DFT results

Task: estimate the r²SCAN+rVV10 result for a surface O atom (bonded to Ga, and to Sn of the adsorbate; 0.7 Å above the adsorbate-free surface's top heavy atom) beside the adsorbed product of the step O-H* + O-Sn(NMe2)3* → (O)2Sn(NMe2)2* + HNMe2 (earlier: Sn(NMe2)4 binds at O-H and loses NMe2 as HNMe2) on amorphous InGaZnO4 with 6.9 OH per nm² (coverage 0.86 per nm²) (remark: one small patch, and a learned potential made the glass; the surface is metastable, as it has a lower form; the product may have lower forms).
Answer: bond distance R(O–Ga) 1.80 angstrom and O–Sn bond length to the adsorbate 2.01 angstrom